First-principles data

MS2 run on Hf₂S₂TeSe, freestanding sheet (remark: doubtful: it includes the strain energy of another functional's geometry) finished: energy of mixing from HfSTe and HfSSe as such sheets = 2.364 meV/atom